{"formula": "orthorhombic Ti2NbB4", "sg": "Immm", "xc": "r²SCAN+SOC", "remark": "doubtful: it includes the strain energy of another functional's geometry", "formation energy per atom [eV/atom]": -0.95}